DFT results

Task: estimate the DFT (r2SCAN) result for BiFr2F6 (P-3m1).
Answer: electron density of states mass 5.1 m_e, effective density of conduction states at 300 K 2.9e+20 per cm³, distance to the next conduction band of its spin 5.00 eV, hole density of states mass 15 m_e and effective density of valence states at 300 K 1.4e+21 per cm³

Task: estimate the r2SCAN+rVV10 result for RbAgOsCl6 (P1).
Answer: electron density of states mass 3.5 m_e, effective density of conduction states at 300 K 1.6e+20 per cm³, distance to the next conduction band of its spin 0.07 eV, distance to the conduction bottom of the other spin 0.14 eV, hole mass 7.6 m_e and hole density of states mass 4.3 m_e